Relaxed structures from a DFT study of interstitial O near the interface of SiO2 on the polar faces of GaN

They can include metastable forms and reference structures, such as a clean host or a free molecule. Learned potentials proposed many of the starting structures, and made any amorphous part.

A periodic cell (Ga79H6N75O74Si33, charge +2), relaxed in r2SCAN:
267
Lattice="11.4786 0 0 -0.4415 11.4701 0 0.483 -0.349 25.1699" pbc="T T T"
N 2.287 8.84 0.423
N 8.444 7.188 0.502
N 4.582 11.096 0.596
N 9.369 4.162 0.693
N 6.236 4.864 0.747
N 3.204 5.72 0.706
N 0.094 6.468 0.692
N 5.395 7.992 0.68
N 1.874 0.444 0.843
N 0.988 3.447 0.826
N 10.693 9.548 0.824
N 7.707 10.336 0.844
N 10.3 1.168 0.903
N 7.187 1.901 0.892
N 4.097 2.699 0.947
Ga 8.007 5.417 1.232
Ga 1.854 7.058 1.218
Ga 10.235 7.722 1.228
Ga 4.055 9.334 1.188
Ga 3.704 0.86 1.328
Ga 11.111 4.725 1.329
Ga 4.98 6.185 1.346
Ga 7.183 8.532 1.3
Ga 1.012 10.076 1.301
Ga 6.742 0.09 1.372
Ga 8.965 2.411 1.417
Ga 2.744 3.968 1.386
Ga 0.549 1.683 1.483
Ga 5.865 3.156 1.494
Ga 9.438 10.872 1.485
N 8.062 5.482 3.244
N 1.859 7.05 3.212
N 10.226 7.768 3.237
N 4.071 9.304 3.21
N 6.734 0.096 3.348
N 3.665 0.871 3.33
N 2.744 3.939 3.329
N 11.137 4.708 3.303
N 4.962 6.229 3.316
N 7.169 8.519 3.273
N 1.004 10.059 3.277
N 0.565 1.656 3.413
N 8.936 2.417 3.386
N 5.854 3.156 3.42
N 9.396 10.826 3.421
Ga 3.143 5.745 3.843
Ga 9.374 4.214 3.926
Ga 6.322 4.953 3.893
Ga 0.091 6.513 3.87
Ga 8.488 7.255 3.907
Ga 5.391 8.044 3.874
Ga 2.329 8.806 3.91
Ga 10.729 9.53 3.932
Ga 1.899 0.362 3.951
Ga 10.274 1.149 4.008
Ga 7.178 1.871 3.994
Ga 4.067 2.66 3.975
Ga 0.982 3.451 3.967
Ga 7.617 10.295 3.963
Ga 4.525 11.06 3.953
N 3.116 5.733 5.79
N 1.889 0.372 5.92
N 7.165 1.885 5.948
N 0.978 3.439 5.912
N 9.373 4.216 5.911
N 6.334 4.952 5.881
N 0.085 6.514 5.86
N 8.478 7.27 5.914
N 5.394 7.999 5.889
N 2.338 8.821 5.891
N 10.737 9.548 5.902
N 7.611 10.286 5.939
N 4.53 11.056 5.94
N 10.272 1.141 5.969
N 4.075 2.687 5.952
Ga 4.911 6.162 6.223
Ga 0.582 1.654 6.549
Ga 8.93 2.421 6.521
Ga 5.859 3.187 6.536
Ga 2.725 3.973 6.519
Ga 11.152 4.722 6.502
Ga 8.071 5.49 6.461
Ga 1.857 7.044 6.467
Ga 10.252 7.792 6.52
Ga 9.397 10.799 6.534
Ga 6.737 0.099 6.568
Ga 3.644 0.88 6.553
Ga 7.143 8.52 6.576
Ga 4.096 9.274 6.586
Ga 1.007 10.076 6.572
N 4.565 6.103 8.16
N 1.792 7.112 8.405
N 6.751 0.119 8.542
N 3.649 0.932 8.518
N 0.604 1.669 8.518
N 8.916 2.445 8.463
N 5.891 3.24 8.505
N 2.7 4.014 8.481
N 11.162 4.718 8.461
O 8.174 5.478 8.548
N 10.209 7.818 8.489
N 9.433 10.809 8.497
N 7.181 8.561 8.571
N 4.125 9.302 8.586
N 1.014 10.109 8.565
N 5.516 6.404 8.929
Ga 10.278 1.159 9.02
Ga 0.073 6.545 9.008
Ga 4.063 2.763 9.078
Ga 1.91 0.414 9.241
Ga 7.174 1.905 9.15
Ga 0.97 3.438 9.198
Ga 9.492 4.132 9.153
Ga 2.914 5.799 9.188
Ga 2.319 8.815 9.177
Ga 10.751 9.56 9.224
Ga 7.691 10.373 9.195
Ga 4.52 11.146 9.162
Ga 8.518 7.368 9.255
Ga 6.504 4.814 9.366
Ga 5.502 8.273 9.476
N 10.235 1.202 10.896
N 0.218 6.539 10.869
N 4.001 2.799 10.96
N 7.128 1.964 11.098
N 9.36 4.223 11.064
N 3.228 5.814 11.063
N 2.368 8.822 11.125
N 7.746 10.38 11.14
N 4.52 11.185 11.145
N 0.906 3.449 11.22
N 8.496 7.284 11.197
N 1.926 0.433 11.295
N 6.258 4.952 11.295
N 10.783 9.5 11.27
N 5.473 8.161 11.422
Ga 11.12 4.865 11.633
Ga 6.796 0.169 11.739
Ga 0.43 1.587 11.74
Ga 8.926 2.421 11.687
Ga 10.358 7.611 11.716
Ga 4.073 9.418 11.672
Ga 9.541 10.932 11.711
Ga 3.736 1.087 11.767
Ga 5.723 3.108 11.795
Ga 2.729 4.035 11.801
Ga 8.054 5.472 11.833
Ga 1.887 7.032 11.813
Ga 1.083 10.065 11.945
Ga 4.914 6.303 11.968
Ga 7.297 8.662 11.995
O 10.618 6.076 13.058
O 10.979 0.369 13.193
O 4.895 2.054 13.225
H 2.765 4.033 13.322
H 1.67 6.895 13.313
O 8.952 2.022 13.445
O 6.209 11.248 13.461
O 8.205 5.31 13.601
O 1.519 9.808 13.67
O 4.815 6.314 13.78
O 7.51 8.947 13.766
Si 9.846 0.97 14.282
Si 9.628 5.602 14.287
Si 7.114 10.368 14.466
Si 4.986 2.45 14.842
O 3.228 8.096 14.82
O 8.523 11.166 14.765
O 6.098 3.65 14.866
O 10.189 4.265 14.957
Si 2.433 9.505 14.957
O 3.591 10.655 14.969
Si 3.958 6.676 15.116
O 3.534 2.951 15.328
O 2.822 5.516 15.331
O 9.661 6.856 15.297
O 10.614 1.711 15.483
O 1.012 3.521 15.692
O 5.46 1.217 15.753
O 6.137 10.263 15.76
Si 10.927 3.234 15.964
Si 2.516 4.051 15.954
O 7.41 5.865 16.03
Si 4.764 11.1 16.011
Si 6.811 4.338 16.166
O 1.586 9.525 16.312
O 4.814 6.813 16.517
Si 8.549 6.973 16.463
O 7.934 3.316 16.704
O 8.222 8.551 16.668
O 10.548 9.873 16.854
O 5.638 4.471 17.281
O 10.372 3.388 17.488
O 2.654 4.129 17.533
Si 0.534 9.579 17.521
Si 9.072 9.668 17.505
O 4.236 10.824 17.506
O 8.172 11 17.686
Si 5.293 5.964 17.848
O 9.147 6.489 17.882
Si 8.838 3.225 18.062
O 0.545 8.151 18.303
O 0.956 10.78 18.54
O 6.626 6.46 18.669
O 8.597 1.84 18.834
Si 2.782 4.886 18.939
O 4.085 5.858 18.905
Si 4.912 -0.174 19.043
Si 8.051 0.33 18.999
O 9.422 9.207 19.023
O 6.461 0.264 19.135
O 8.361 4.384 19.097
Si 8.152 5.994 19.07
O 1.487 5.805 19.234
O 4.038 1.166 19.312
Si 1.008 7.304 19.609
O 2.97 3.677 19.972
O 4.068 10.039 20.011
Si 1.233 -0.121 20.06
O 1.661 1.43 20.246
Si 3.148 2.112 20.293
O 2.269 8.074 20.26
O 8.191 11.096 20.347
Si 9.47 10.115 20.375
O 8.602 6.646 20.468
O 10.74 11.102 20.5
O 11.244 7.135 20.658
Si 2.898 9.397 20.946
O 1.742 10.521 21.07
Si 9.785 7.374 21.302
O 9.502 8.961 21.495
O 3.936 2.189 21.701
O 5.365 0.03 22.304
O 3.257 8.949 22.48
Si 4.827 1.452 22.802
O 9.676 6.742 22.824
O 5.734 8.937 23.401
O 4.916 4.45 23.498
O 11.059 4.548 23.53
O 1.125 7.619 23.485
O 6.034 2.21 23.594
O 9.752 2.192 23.621
O 8.358 4.4 23.635
O 2.315 5.013 23.553
O 6.968 6.534 23.645
O 1.115 1.179 23.732
Ga 5.599 10.679 23.748
O 7.784 -0.264 23.809
O 4.266 6.89 23.788
O 8.307 8.61 23.831
Si 2.276 8.689 23.759
O 9.911 10.621 23.833
O 3.705 0.968 23.947
Ga 6.598 3.979 23.944
Ga 0.746 5.874 23.885
Si 8.524 7.025 23.922
O 1.591 10.17 23.876
Si 9.783 3.735 24.03
Ga 10.849 0.866 24.083
Si 3.766 5.361 24.067
Si 5.728 7.533 24.067
Si 2.298 0.248 24.243
Si 8.439 10.145 24.235
H 7.644 1.514 25.034
H 1.47 3.034 24.972
H 11.121 9.329 24.977
H 4.677 2.365 25.102

A periodic cell (Ga79H6N75O74Si33, charge +1, net moment 1 μB), relaxed in r2SCAN:
267
Lattice="11.4786 0 0 -0.4415 11.4701 0 0.483 -0.349 25.1699" pbc="T T T"
N 2.338 8.848 0.417
N 8.498 7.194 0.497
N 4.63 11.116 0.582
N 9.421 4.181 0.689
N 6.287 4.883 0.731
N 3.259 5.736 0.699
N 0.156 6.48 0.702
N 5.447 8.014 0.665
N 1.929 0.468 0.831
N 1.048 3.469 0.827
N 10.748 9.565 0.812
N 7.759 10.36 0.837
N 10.353 1.186 0.888
N 7.234 1.926 0.88
N 4.15 2.723 0.946
Ga 8.054 5.43 1.246
Ga 1.918 7.066 1.24
Ga 10.293 7.736 1.227
Ga 4.108 9.351 1.188
Ga 3.758 0.883 1.327
Ga 11.164 4.739 1.338
Ga 5.035 6.206 1.345
Ga 7.237 8.55 1.293
Ga 1.069 10.094 1.293
Ga 6.792 0.113 1.361
Ga 9.017 2.427 1.41
Ga 2.801 3.997 1.407
Ga 0.601 1.705 1.478
Ga 5.918 3.187 1.501
Ga 9.493 10.89 1.477
N 1.94 7.05 3.229
N 10.296 7.779 3.227
N 4.131 9.32 3.197
N 6.79 0.118 3.327
N 3.719 0.888 3.313
N 2.807 3.978 3.344
N 11.194 4.723 3.303
N 8.105 5.495 3.251
N 5.027 6.257 3.295
N 7.231 8.539 3.256
N 1.064 10.072 3.262
N 0.623 1.679 3.404
N 8.995 2.434 3.37
N 5.908 3.189 3.423
N 9.458 10.847 3.406
Ga 1.952 0.377 3.942
Ga 9.428 4.231 3.924
Ga 6.353 4.995 3.943
Ga 3.252 5.77 3.916
Ga 0.166 6.525 3.875
Ga 8.552 7.273 3.895
Ga 5.454 8.056 3.887
Ga 2.392 8.818 3.907
Ga 10.788 9.545 3.922
Ga 7.675 10.316 3.948
Ga 4.583 11.078 3.939
Ga 10.332 1.169 4.005
Ga 7.235 1.893 3.976
Ga 4.117 2.676 3.969
Ga 1.047 3.472 3.976
N 1.936 0.381 5.903
N 7.226 1.903 5.916
N 4.112 2.687 5.923
N 1.051 3.46 5.915
N 9.435 4.233 5.899
N 6.357 4.997 5.92
N 3.27 5.757 5.868
N 0.179 6.523 5.858
N 8.558 7.29 5.883
N 5.473 8.054 5.865
N 2.4 8.827 5.878
N 10.796 9.561 5.883
N 7.679 10.319 5.916
N 4.59 11.085 5.913
N 10.33 1.165 5.962
Ga 8.127 5.513 6.438
Ga 3.693 0.886 6.535
Ga 8.978 2.441 6.517
Ga 5.894 3.184 6.492
Ga 2.803 3.992 6.544
Ga 11.216 4.735 6.503
Ga 5.017 6.284 6.516
Ga 1.96 7.039 6.487
Ga 10.335 7.796 6.504
Ga 7.223 8.549 6.547
Ga 9.46 10.818 6.525
Ga 6.798 0.124 6.554
Ga 0.641 1.672 6.551
Ga 4.161 9.306 6.561
Ga 1.067 10.08 6.552
N 5.886 3.191 8.434
N 1.994 7.043 8.422
N 6.81 0.138 8.52
N 3.685 0.888 8.49
N 0.647 1.674 8.517
N 8.945 2.465 8.457
N 2.783 4.01 8.497
N 11.208 4.724 8.455
O 8.152 5.527 8.462
N 5.051 6.267 8.474
N 10.331 7.797 8.463
N 7.237 8.536 8.526
N 4.192 9.291 8.544
N 1.07 10.087 8.534
N 9.477 10.81 8.483
Ga 10.31 1.172 9.009
Ga 6.309 4.944 9.044
Ga 0.23 6.527 8.994
Ga 4.098 2.705 9.065
Ga 9.502 4.167 9.124
Ga 2.394 8.797 9.137
Ga 4.587 11.116 9.112
Ga 1.947 0.392 9.212
Ga 7.188 1.949 9.15
Ga 1.048 3.457 9.189
Ga 3.283 5.775 9.179
Ga 8.604 7.379 9.192
Ga 5.508 7.988 9.24
Ga 10.807 9.559 9.193
Ga 7.714 10.345 9.156
N 10.253 1.208 10.886
N 4.008 2.701 10.944
N 6.648 5.153 10.855
N 0.282 6.54 10.863
N 9.49 4.214 11.034
N 7.135 1.969 11.105
N 3.269 5.793 11.106
N 8.645 7.367 11.132
N 2.421 8.816 11.09
N 7.779 10.368 11.102
N 4.568 11.15 11.09
N 0.979 3.434 11.225
N 10.847 9.526 11.229
N 1.931 0.397 11.272
N 5.52 8.035 11.271
Ga 4.178 9.353 11.501
Ga 11.217 4.861 11.629
Ga 6.837 0.143 11.692
Ga 3.726 0.991 11.734
Ga 0.456 1.583 11.708
Ga 8.94 2.444 11.668
Ga 8.277 5.561 11.691
Ga 10.459 7.658 11.677
Ga 9.57 10.926 11.677
Ga 2.803 4 11.79
Ga 1.935 7.026 11.782
Ga 5.663 2.934 11.918
N 5.842 4.826 11.911
Ga 7.315 8.622 11.889
Ga 1.135 10.042 11.921
Ga 4.786 6.409 12.216
O 10.657 6.06 13.062
O 10.963 0.343 13.186
O 4.764 1.893 13.276
H 2.896 4.007 13.315
H 1.739 6.952 13.295
O 8.934 2 13.421
O 6.204 11.266 13.423
O 8.199 5.344 13.473
O 7.469 8.93 13.676
O 1.45 9.733 13.665
O 4.617 6.812 13.964
Si 9.594 5.596 14.236
Si 9.817 0.937 14.255
Si 7.085 10.338 14.401
O 8.489 11.134 14.744
Si 4.868 2.346 14.871
O 5.949 3.586 14.886
O 10.091 4.25 14.948
O 3.575 10.507 14.943
Si 2.261 9.538 15.035
Si 3.755 6.768 15.328
O 9.56 6.832 15.273
O 2.748 8.026 15.321
O 3.415 2.822 15.38
O 2.84 5.415 15.367
O 10.559 1.691 15.471
O 0.925 3.534 15.716
O 6.106 10.197 15.697
O 5.39 1.13 15.775
Si 10.839 3.22 15.947
Si 2.454 3.977 15.992
O 7.287 5.826 15.98
Si 4.726 11 15.986
Si 6.683 4.305 16.162
O 1.383 9.953 16.308
Si 8.439 6.918 16.431
O 7.817 3.295 16.706
O 4.67 6.841 16.696
O 8.106 8.488 16.687
O 10.373 9.902 16.862
O 5.533 4.456 17.295
O 10.271 3.361 17.469
Si 8.915 9.638 17.517
Si 0.377 9.71 17.524
O 4.205 10.75 17.493
O 2.6 4.053 17.573
O 7.958 10.93 17.7
O 9.04 6.412 17.845
Si 5.193 5.916 17.942
Si 8.744 3.188 18.046
O 0.527 8.237 18.224
O 0.723 10.866 18.615
O 6.548 6.398 18.729
O 8.521 1.791 18.804
Si 4.783 -0.153 19.01
Si 7.902 0.313 19.002
Si 2.663 4.837 18.97
O 4.016 5.736 19.027
O 9.325 9.219 19.036
O 8.285 4.327 19.111
O 1.388 5.825 19.131
Si 8.086 5.936 19.073
O 6.311 0.346 19.161
O 3.848 1.163 19.228
Si 0.955 7.34 19.517
O 2.734 3.638 20.031
O 3.94 10.09 20.01
Si 1.08 -0.147 20.17
O 2.257 8.026 20.186
Si 3.051 2.084 20.32
O 8.034 11.071 20.348
O 1.591 1.362 20.445
O 8.583 6.597 20.45
Si 9.333 10.117 20.398
O 11.194 7.215 20.578
O 10.58 11.124 20.613
Si 2.813 9.355 20.921
O 1.567 10.373 21.084
Si 9.744 7.375 21.269
O 9.373 8.939 21.49
O 4.009 2.185 21.62
O 5.378 0.03 22.312
O 3.249 8.9 22.428
Si 4.87 1.476 22.772
O 9.691 6.748 22.794
O 5.755 8.951 23.378
O 6.092 2.232 23.542
O 4.954 4.456 23.493
O 11.101 4.579 23.526
O 2.361 5.037 23.544
O 1.135 7.647 23.504
O 9.806 2.215 23.612
O 8.407 4.418 23.627
O 7.005 6.545 23.633
O 1.153 1.181 23.716
Ga 5.639 10.692 23.747
O 7.829 -0.263 23.787
O 4.311 6.902 23.781
Si 2.317 8.691 23.755
O 9.952 10.628 23.815
O 3.731 1.048 23.921
Ga 6.643 3.998 23.938
Ga 0.795 5.893 23.903
Si 8.563 7.024 23.921
O 8.338 8.612 23.855
O 1.691 10.197 23.866
Si 9.832 3.757 24.03
Ga 10.889 0.875 24.075
Si 3.812 5.375 24.068
Si 5.771 7.551 24.059
Si 2.353 0.28 24.237
Si 8.483 10.153 24.232
H 7.687 1.546 25.023
H 1.538 3.064 24.973
H 11.172 9.339 24.965
H 4.714 2.394 25.1

A periodic cell (Ga79H6N75O74Si33, charge +2, net moment 2 μB), relaxed in r2SCAN:
267
Lattice="11.4786 0 0 -0.4415 11.4701 0 0.483 -0.349 25.1699" pbc="T T T"
N 2.335 8.852 0.42
N 8.494 7.197 0.504
N 4.628 11.12 0.584
N 9.418 4.185 0.697
N 6.284 4.888 0.74
N 3.256 5.741 0.705
N 0.153 6.485 0.704
N 5.444 8.018 0.669
N 1.926 0.471 0.835
N 1.046 3.473 0.831
N 10.745 9.569 0.814
N 7.757 10.363 0.841
N 10.351 1.19 0.892
N 7.23 1.931 0.886
N 4.148 2.729 0.953
Ga 8.05 5.433 1.244
Ga 1.915 7.071 1.235
Ga 10.29 7.74 1.222
Ga 4.105 9.356 1.183
Ga 3.755 0.888 1.32
Ga 11.162 4.744 1.334
Ga 5.031 6.211 1.345
Ga 7.233 8.555 1.289
Ga 1.066 10.099 1.289
Ga 6.79 0.117 1.356
Ga 9.014 2.43 1.407
Ga 2.799 4.002 1.407
Ga 0.599 1.709 1.475
Ga 5.915 3.192 1.504
Ga 9.492 10.895 1.474
N 1.936 7.055 3.232
N 10.293 7.785 3.228
N 4.127 9.328 3.2
N 6.787 0.125 3.33
N 3.716 0.896 3.316
N 11.192 4.729 3.307
N 8.1 5.5 3.261
N 5.022 6.264 3.303
N 7.227 8.545 3.259
N 1.061 10.078 3.264
N 0.621 1.685 3.407
N 8.991 2.439 3.374
N 5.905 3.196 3.432
N 2.804 3.983 3.35
N 9.456 10.852 3.408
Ga 1.95 0.383 3.936
Ga 9.427 4.235 3.916
Ga 6.347 5.002 3.939
Ga 3.246 5.776 3.912
Ga 0.162 6.531 3.867
Ga 8.549 7.281 3.886
Ga 5.449 8.065 3.879
Ga 2.387 8.824 3.9
Ga 10.785 9.55 3.914
Ga 7.672 10.324 3.939
Ga 4.579 11.086 3.932
Ga 10.33 1.174 3.998
Ga 7.231 1.899 3.973
Ga 4.113 2.682 3.967
Ga 1.044 3.477 3.971
N 1.934 0.388 5.905
N 7.22 1.911 5.923
N 4.112 2.696 5.933
N 1.05 3.465 5.918
N 9.433 4.237 5.902
N 6.35 5.006 5.937
N 3.263 5.764 5.874
N 0.173 6.528 5.86
N 8.554 7.299 5.884
N 5.466 8.066 5.867
N 2.394 8.833 5.878
N 10.791 9.567 5.882
N 7.675 10.328 5.915
N 4.585 11.097 5.915
N 10.328 1.169 5.962
Ga 8.129 5.52 6.41
Ga 6.794 0.13 6.545
Ga 3.688 0.896 6.532
Ga 0.637 1.677 6.542
Ga 8.977 2.443 6.508
Ga 5.892 3.188 6.488
Ga 2.8 3.997 6.541
Ga 11.215 4.74 6.494
Ga 5.005 6.301 6.498
Ga 1.951 7.047 6.479
Ga 10.331 7.803 6.494
Ga 7.218 8.559 6.532
Ga 4.151 9.32 6.547
Ga 1.061 10.088 6.542
Ga 9.456 10.823 6.514
N 1.984 7.049 8.422
N 6.804 0.146 8.521
N 3.683 0.907 8.497
N 0.643 1.679 8.515
N 8.944 2.464 8.455
N 5.895 3.213 8.461
N 2.782 4.015 8.505
N 11.207 4.726 8.454
O 8.136 5.527 8.478
N 5.036 6.294 8.484
N 10.322 7.8 8.463
N 7.228 8.544 8.521
N 4.176 9.311 8.541
N 1.062 10.095 8.532
N 9.471 10.812 8.479
Ga 10.31 1.169 9.001
Ga 6.302 4.984 8.957
Ga 0.22 6.53 8.986
Ga 7.195 1.947 9.145
Ga 4.096 2.718 9.076
Ga 9.507 4.16 9.108
Ga 2.38 8.805 9.127
Ga 7.712 10.351 9.146
Ga 4.58 11.132 9.106
Ga 1.94 0.399 9.204
Ga 1.044 3.455 9.182
Ga 3.261 5.782 9.171
Ga 8.597 7.389 9.176
Ga 5.492 8.028 9.214
Ga 10.799 9.565 9.182
N 10.251 1.197 10.881
N 6.65 5.097 10.89
N 0.26 6.534 10.86
N 4.018 2.709 10.967
N 9.48 4.192 11.023
N 7.141 1.965 11.111
N 3.242 5.786 11.103
N 8.605 7.343 11.124
N 2.408 8.812 11.084
N 7.775 10.356 11.096
N 4.564 11.157 11.091
N 0.973 3.424 11.229
N 10.833 9.517 11.229
N 1.923 0.395 11.269
N 5.503 8.031 11.258
Ga 4.158 9.364 11.485
Ga 11.217 4.848 11.623
Ga 6.84 0.126 11.691
Ga 3.708 0.981 11.738
Ga 0.447 1.571 11.72
Ga 8.952 2.419 11.676
Ga 8.361 5.554 11.739
Ga 10.436 7.659 11.666
Ga 9.564 10.919 11.68
Ga 2.785 3.993 11.808
N 5.849 4.816 11.849
Ga 1.899 7.032 11.779
Ga 5.664 2.858 11.943
Ga 7.297 8.624 11.895
Ga 1.122 10.04 11.923
Ga 4.701 6.455 12.188
O 10.596 6.042 13.035
O 10.97 0.343 13.18
O 4.77 1.892 13.299
H 2.898 4.014 13.33
H 1.727 6.94 13.294
O 8.939 1.991 13.427
O 6.211 11.266 13.423
O 8.173 5.303 13.497
O 7.451 8.919 13.676
O 1.465 9.742 13.659
O 4.685 6.683 13.955
Si 9.824 0.927 14.262
Si 9.579 5.573 14.258
Si 7.083 10.333 14.407
O 8.499 11.116 14.73
Si 4.883 2.352 14.9
O 5.968 3.585 14.884
O 10.105 4.229 14.941
O 3.574 10.545 14.947
Si 2.29 9.536 15.022
O 2.845 8.032 15.218
Si 3.791 6.736 15.315
O 9.563 6.819 15.274
O 3.428 2.83 15.388
O 2.829 5.418 15.368
O 10.568 1.677 15.475
O 0.934 3.52 15.71
O 6.104 10.196 15.698
O 5.412 1.136 15.796
Si 10.852 3.205 15.954
Si 2.455 3.977 16.002
O 7.303 5.821 15.984
Si 4.729 11.007 16.002
Si 6.701 4.301 16.171
O 1.407 9.875 16.308
Si 8.449 6.917 16.444
O 7.835 3.29 16.706
O 4.692 6.824 16.683
O 8.12 8.489 16.68
O 10.392 9.891 16.86
O 5.542 4.445 17.294
O 10.285 3.356 17.471
Si 8.932 9.635 17.518
Si 0.393 9.684 17.529
O 4.204 10.746 17.501
O 2.597 4.057 17.579
O 7.978 10.929 17.694
Si 5.206 5.906 17.945
O 9.053 6.412 17.853
Si 8.757 3.181 18.052
O 0.526 8.217 18.238
O 0.751 10.851 18.603
O 6.562 6.391 18.725
O 8.536 1.784 18.805
Si 4.796 -0.16 19.021
Si 7.917 0.306 19.001
Si 2.671 4.836 18.98
O 4.023 5.739 19.02
O 9.333 9.208 19.035
O 8.297 4.323 19.112
O 1.395 5.817 19.15
Si 8.099 5.932 19.081
O 6.326 0.338 19.152
O 3.865 1.158 19.24
Si 0.963 7.331 19.536
O 2.754 3.635 20.034
O 3.958 10.081 20.017
Si 1.095 -0.152 20.157
O 2.265 8.024 20.193
Si 3.059 2.079 20.324
O 8.046 11.063 20.346
O 1.595 1.362 20.428
Si 9.345 10.109 20.396
O 8.592 6.592 20.458
O 11.204 7.207 20.598
O 10.594 11.114 20.595
Si 2.823 9.354 20.926
O 1.583 10.379 21.081
Si 9.751 7.371 21.28
O 9.382 8.936 21.494
O 4.002 2.184 21.634
O 5.383 0.036 22.31
O 3.251 8.905 22.437
Si 4.871 1.477 22.779
O 9.694 6.747 22.805
O 5.756 8.953 23.382
O 4.951 4.456 23.5
O 11.102 4.575 23.534
O 1.131 7.65 23.509
O 6.09 2.233 23.553
O 9.796 2.216 23.624
O 8.405 4.426 23.639
O 2.357 5.038 23.551
O 7.002 6.545 23.639
O 1.153 1.19 23.722
Ga 5.642 10.695 23.742
O 7.829 -0.257 23.795
O 4.308 6.904 23.785
Si 2.312 8.695 23.756
O 9.954 10.63 23.822
O 3.736 1.041 23.931
Ga 6.641 4 23.938
Ga 0.792 5.896 23.9
Si 8.56 7.024 23.925
O 8.337 8.613 23.861
O 1.681 10.199 23.872
Si 9.829 3.759 24.035
Ga 10.888 0.878 24.072
Si 3.809 5.378 24.07
Si 5.769 7.553 24.06
Si 2.351 0.282 24.238
Si 8.483 10.155 24.233
H 7.682 1.554 25.029
H 1.537 3.07 24.977
H 11.169 9.344 24.967
H 4.715 2.405 25.106
